Simulation summary

| Crystal | Symmetry | Case | Method | Remark | Result |
|---|---|---|---|---|---|
| bare (001) surface of monoclinic HfO$_{2}$ | - | O atom (bonded to O, and to 2 Hf of the surface) of intact adsorbed O3, surface coverage 0.95 nm⁻² | r2SCAN ΔSCF on r2SCAN+rVV10 geometries | not checked against measurements; the surface is metastable, as it has a lower form; at best metastable, as a reacted form is lower; a bond of the surface opens | initial-state part of the O 1s XPS chemical shift relative to oxygen bonded to one neighboring oxygen in O$_{3}$ vapor -1.26 eV |
| an O vacancy with added 2 H near the interface of monoclinic HfO2(001) on amorphous SiO2 | - | 2.0 Å into the amorphous SiO2 from interface 1 | r2SCAN | one site in one model; the passivant doesn't stay bonded at the defect; not checked against measurements | binding energy (positive if bound) relative to 2 separate atoms of interstitial H 3.2 Å into the amorphous SiO2 (Fermi level at the VBM of monoclinic HfO2) -2.28 eV |
| diffusion of the pair of substitutional Ta and a vacancy on Si sites along the (211) twin boundary in C11b WSi2 | - | - | r2SCAN | not checked against measurements | activation energy for migration along [1$\bar{2}$0] 3.63 eV; activation energy for migration along [21$\bar{5}$] 3.98 eV; excess migration barrier over bulk for the easiest direction 2.21 eV |
| thermal ALD of Ni on Ni(111) from NiCp(NO), then chd | - | doses: 10 Pa for 2 s then 100 Pa for 10 s, with 5 s purges, chd: 1,3-cyclohexadiene | a mean-field microkinetic model on optB88-vdW//rev-vdW-DF2 (worse than guessing on published processes) | this model missed its lab check; the model has no sink for the precursor's carbon, so any that stays limits growth; no growth of Ni, with solid C favoured; that may be false, as this functional puts deposition too far uphill | net Ni loading per cycle at T = 200 °C 0.0070 atoms/nm² |
| gaseous Ni(O2CH)2 | - | name: bis(formato)nickel | binary-encounter-Bethe (BEB) theory on Hartree-Fock orbitals with an ωB97M-V threshold | not checked against measurements; a ground state's spin is unsure | Maxwellian electron-impact ionization rate coefficient at T$_{e}$ = 2 eV 6.7e-17 m³/s; Maxwellian electron-impact ionization rate coefficient at T$_{e}$ = 3 eV 8.2e-16 m³/s; Maxwellian electron-impact ionization rate coefficient at T$_{e}$ = 5 eV 7.5e-15 m³/s |
| bare In0.5Ga0.5As(110) | - | etch step HBr(g) → Br (on 1 In) + H (on 1 As) (HBr splitting its H-Br bond, starting over In and As), 1.46 nm² cell | HSE06-D3(BJ)//r2SCAN+rVV10 | its k-points omit Γ, so the gap may be too wide; the alloy is an ordered stand-in | calculated thin-slab energy gap before the reaction step, taking surface states into account 1.97 eV; energy of the highest occupied state of the initial slab, referenced to vacuum -5.53 eV; energy of the lowest unoccupied state of the initial slab, referenced to vacuum -3.56 eV; calculated post-reaction thin-slab bandgap (products adsorbed, surface states included) 2.00 eV |
| aqueous Zr(OH)$_{3}$-OZr(OH)$_{3}$ + HF reaction (Zr–O cleavage, ZrO$_{2}$ cluster model) | - | microsolvated by 2 additional H2O, etchant at 1 M, associative route (new group binds the metal first), not the lowest identified | PBE0-D3(BJ)/SMD//B3LYP-D4 | this method missed its lab check; the metal has fewer neighbors than in many solids, so may react far more easily than its film; the metal may hold too few waters; ωB97M-V's barriers on metals are below measured ones; forms with a further bridge, which can be much lower, were left out | Gibbs free energy of activation ΔG‡ at 25 °C for the greatest climb from the reactants or any previously reached minimum 43.6 kJ mol⁻¹ |
| hydroxylated α-cristobalite SiO$_{2}$(101) (single silanols, 4.9 OH/nm²) | - | band of the torsion of OH bonded to Si (one mode per cell) at the reacting site after the step Hf-O-H* + TiCl4 → Hf-O-TiCl3* + HCl (earlier: HfCl4 binds at O-H and loses Cl as HCl, then H2O replaces the grafted group's Cl with OH, releasing HCl (three times)), supercell cross-section 1.6 nm² | r2SCAN+rVV10 | not checked against measurements; the product may have lower forms; less sure, as it couples to atoms that were held | surface-normal component of the infrared intensity per cell 2.6 km/mol |
| Al2O3 on Al0.25Ga0.75N(0001) | - | N vacancy with added F (charge +2; 1.4 Å into the Al0.25Ga0.75N from the interface at the Ga face (0001) of Al0.25Ga0.75N; nearest its centre are F at 0.0 Å, Al at 1.9 Å and Ga at 2.3 Å) in a stack | PBEsol on HSE06 geometries | atoms' shifts narrowly missed their lab check; one small model of the interface; the glass has partly ordered | change in N 1s binding energy on introducing the defect (initial-state model, 2-atom average at 3.0 Å from the defect centre) 0.77 eV; initial-state N 1s BE with the defect minus that without it, for one atom 3.1 Å from the defect center 1.03 eV; change in N 1s binding energy on introducing the defect (initial-state model, 2-atom average at 3.2 Å from the defect centre) 1.01 eV; defect-induced initial-state N 1s binding-energy shift for one atom 3.3 Å from the defect center (lower-valued of 2 site types at that distance) 0.98 eV; defect-induced initial-state N 1s binding-energy shift for one atom 3.3 Å from the defect center (higher-valued of 2 site types at that distance) 1.05 eV; initial-state O 1s BE with the defect minus that without it, for one atom 3.3 Å from the defect center 0.94 eV |
| aqueous cleavage of the Si-O bond of Si(NH2)(OH)2-OSiH3 (a cluster model of silicon oxynitride) by HO2⁻ (keeping its O-O bond) | - | 1 M etchant, 3 more waters treated explicitly, associative channel | r2SCAN-D4/SMD//B3LYP-D4 | this method missed its lab check | ΔG(INT3, adduct) vs. separated reactants at 25 °C -5.1 kJ mol⁻¹; Gibbs free energy of the fourth transition state (Si-O bond cleavage) relative to the separated reactants at 25 °C 27.6 kJ mol⁻¹; relative free energy of the product complex (PC) at 25 °C, with the sum of the isolated reactants set to zero -35.9 kJ mol⁻¹ |
| clean (111) surface of iridium | - | F atom (bonded to Ta; 4.4 Å above the adsorbate-free surface's top heavy atom) of intact adsorbed TaF5, surface coverage 0.98 nm⁻² | r2SCAN ΔSCF on r2SCAN+rVV10 geometries | its lab check passed, but had no case like this; a charge-transfer final state, so the main line may lie higher | F 1s core-level binding energy (CLBE, Fermi-level reference, aligned to one measured peak) 684.11 eV |
| AlH(CH3)2 adsorbed on Al/Rh-terminated RhAl(110) precovered with 3.0 PF3 per nm² | - | 1.01 nm² cell | r2SCAN+rVV10//rev-vdW-DF2 | the same calculation in rev-vdW-DF2 missed its lab check on clean surfaces; a bond is so stretched that an adsorbate may be little more than its pieces | adsorption energy penalty vs. the clean surface (positive = weaker binding) 0.19 eV |
| Pca2_1 ZrO$_{2}$ (001) slab in vacuum (6 cation layers) | - | polar axis along c, 1×2 cell of 53 Å² with 2 Sc on Zr sites in the middle layers, 1 O vacancy, and 2 each of OH⁻ added on the positive face and H⁺ on the negative face | r2SCAN on r2SCAN+rVV10 geometries | not checked against measurements; the doped film is only metastable; includes a lasting rearrangement of the host; includes a rearrangement of a face | Sc incorporation energy from bixbyite Sc$_{2}$O$_{3}$ with monoclinic ZrO$_{2}$ formed 0.150 eV per Sc |
| α-PdCl2(110) | - | reaction Pd* + 2 Cl* + 2 NMe3(g) → Pd vacancy + PdCl2(NMe3)2(g) at a top Pd atom (originally bonded to 4 Cl), 1.55 nm² cell | RPBE//r2SCAN+rVV10 | not checked against measurements | overall reaction energy per removed atom 0.18 eV |
| reaction Ru(dmpd)2* + H* → Ru(dmpd)* + Hdmpd* on Ru(10-11) | - | Hdmpd: 2,4-dimethyl-1,3-pentadiene, dmpd: 2,4-dimethylpentadienyl | optB88-vdW//rev-vdW-DF2 | the same calculation in rev-vdW-DF2 missed its lab check; the path may rise further; a lower path, on which other bonds change too, may exist; only an estimate, as no saddle converged | activation energy relative to the separately adsorbed reactants 0.36 eV |
| disilicon dinitride oxide (Si$_{2}$N$_{2}$O) | - | recoil event initiated on the nitrogen sublattice, sinoite structure with c < b < a, coordination 3 Si, 200-atom supercell at 0 K, recoil ≈3° away from [$\bar{1}$00], 76° from the nearest bond vector, path missing the N atom 3.9 Å ahead by 0.2 Å, one trajectory with a 18.8 eV recoil | r2SCAN molecular dynamics | - | recoil atom kinetic energy after 294.37 fs 0.17 eV |
| the reaction SiN(C(CH3)(NCH3))(CH3)* → Me-amd* + Si* on Co(0001) | - | Me-amd: N,N'-dimethylacetamidinate | r2SCAN+rVV10//rev-vdW-DF2 | the same calculation in rev-vdW-DF2 missed its lab check | transition-state energy relative to the adsorbed reactant 0.56 eV |
| clean InP(110) | - | reaction Ga(C2H5)3(g) → Ga(C2H5)2* + C2H5* (dissociative adsorption; Ga(C2H5)2 goes to the P atom and C2H5 to the In atom) at two bonded surface atoms (bare In and bare P), 1.47 nm² cell | r2SCAN+rVV10 | this method missed its lab check on barriers; a higher saddle may lie on the way | forward barrier from the adsorbed state 0.41 eV; transition-state energy relative to the separated reactants -1.15 eV; reverse activation energy 0.37 eV |
| amorphous InGaZnO4 of low density (5.24 g/cm³) | - | O atom (neighbours Ga at 1.86 Å (which has 3 O), Zn at 1.99 Å (4 O), In at 2.09 Å (5 O); 2.78 Å from the defect) at an O vacancy (charge 0; the missing O was bonded to 2 Ga and 1 Zn; nearest metals Ga at 1.3 Å, Ga at 1.5 Å, Zn at 3.1 Å, Ga at 3.9 Å and In at 3.9 Å), 1 eV broadening, energy scale calibrated to ZnO's measured peak | r2SCAN with a full core hole | such values missed their lab check; a learned potential made the glass | rising-edge energy at 0.25 Mb in the O K-edge absorption spectrum 531.28 eV; O K-edge XAS centroid (528–548 eV) 538.51 eV; O K-edge XAS peak position (1st of 4 peaks) 533.9 eV; energy position of oxygen K-edge XANES peak 2 of 4 537.8 eV; O K-edge XANES peak position (peak 3 of 4) 539.7 eV; E$_{peak}$ (O K-edge XAS, peak 4 of 4) 543.9 eV |
| β-Si$_{3}$N$_{4}$(0001) (6.0 NH$_{2}$/nm², 6.0 NH/nm²) | - | N atom (in C4H13N2Si; bonded to H, C and Si; donating an H bond to N) of the adsorbed product of the step N-SiH2(NHtBu)* + NH2 → N-SiH(NH2)(NHtBu)* + H (earlier: SiH2(NHtBu)2 binds at N-H and loses NHtBu as tBuNH2), surface coverage 0.67 nm⁻² | PBEsol ΔSCF on r2SCAN+rVV10 geometries | not checked against measurements; the product may have lower forms | core-level N 1s binding-energy shift (relative to N bonded to H, C and Si in gaseous SiH2(NHtBu)2) -1.62 eV |
| zinc(II) selenide (ZnSe) | F$\bar{4}$3m | Fe_Zn at the Se core of the 30° Shockley partial dislocation, 1/6⟨112⟩ Burgers vector, ⟨110⟩ line direction, (111) glide plane, lowest-energy core among those tried, defects 16.0 Å apart along the line | HSE06 on r2SCAN geometries | not checked against measurements | most stable charge state at the dislocation core with the Fermi level at mid-gap 0.00 e; stable q (bulk site, E$_{F}$ − E$_{V}$ = E$_{g}$/2) 0.00 e; bulk defect level (+1/0) above E$_{v}$ 0.30 eV |
| cubic diamond (carbon) | - | H interstitial complexed with a substitutional Ge dopant, total magnetic moment 0 μB for q = +1 and 1 μB for q = 0 | DD-r2SCAN | it has rearranged away from the named sites; the pair isn't bound at some charges | generalized coordinate change ΔQ, charge states +1/0 0.71 amu^½ Å; maximum atomic displacement between charge states +1 and 0 0.34 Å |
| hafnium disulphide (HfS$_{2}$) | P$\bar{3}$m1 | 1T polytype, uniaxial tension along [10$\bar{1}$0], all other stress components relaxed | r2SCAN+rVV10 | past the first instability in r2SCAN+rVV10 | transverse strain along [$\bar{1}$2$\bar{1}$0] at 15% tensile strain -1.6 %; transverse strain along [$\bar{1}$2$\bar{1}$0] at 17.5% tensile strain -1.8 %; transverse strain along [$\bar{1}$2$\bar{1}$0] at 20% tensile strain -2.0 %; transverse strain along [$\bar{1}$2$\bar{1}$0] at 22.5% tensile strain -2.2 %; transverse strain along [$\bar{1}$2$\bar{1}$0] at 25% tensile strain -2.4 %; transverse strain along [$\bar{1}$2$\bar{1}$0] at 27.5% tensile strain -2.6 % |
| amorphous Al2O3 on amorphous In3GaZn2O8 | - | added N atom (bonded to 1 O at 1.54 Å, 1 Al at 1.89 Å, 1 Ga at 2.04 Å and 1 In at 2.25 Å; 0.1 Å into the amorphous In3GaZn2O8 from the interface) at an O vacancy with added N (charge +1; 0.1 Å into the amorphous In3GaZn2O8 from the interface) in a stack | PBEsol ΔSCF on HSE06 geometries | atoms' shifts narrowly missed their lab check; one small model of the interface; a final state kept from drawing electrons into an empty level | N 1s core-level binding energy referenced to the a-In$_{3}$GaZn$_{2}$O$_{8}$ VBM (calibrated against one experimental line) 398.06 eV |